Computed values

Crystal  Space group  Case  Theory  Remark  Bader charge of the Si atom (defect charge +4) [e]
ordered Mg0.5Zn0.5Se  P-4m2  Si_i defect, chemically ordered alloy  r2SCAN+rVV10  the guest may have taken a host atom's site  2.15